Simulation summary

HSE gives a N-on-B antisite defect adjacent to a B vacancy defect in h-BN (P6_3/mmc, #194) (at the measured lattice, charge +1, spin 1, about C2v symmetry, nucleus: B with 3 N at 1.43 to 1.46 Å, 2.37 Å from the atom with the most spin, mean of 2 alike) a boron-11 quadrupole coupling constant (QCC) of 3.43 MHz, a η of 0.32, a site spin magnetisation (Voronoi-cell integration) of 0.040 electrons, a spin-up minus spin-down s occupation in the atom's PAW sphere of 0.001 electrons and a local p-channel spin population (PAW-sphere projection) of 0.022 electrons.